First-principles data

Crystal & Case & Functional & Remark & Mean Al ECoN & Mean Al–ligand bond length [Å] & Mean Al Bader charge [e] & Mean Δ(bond vector) far from dopants [Å] \\
\hline
a free-standing (0001) film of 7 cation layers cut from wurtzite (P63mc) GaN & 2×2 cell, with 3 × (OH⁻ added on the positive face and H⁺ added on the negative face), doped with 1 Al for Ga per 35 Å² cell, dopants in the outermost cation layer at the polarization's positive face & r2SCAN+rVV10 & not checked against measurements & 4.9 & 1.924 & 2.48 & 0.00 \\